The (001) surface of Ge (space group P43212) (ending in Ge over Ge) was studied in r2SCAN, where its surface energy equals 1.1 J/m². Experiment gives Ge (Fd-3m) a surface energy of 1.06 J/m² ({111} implied).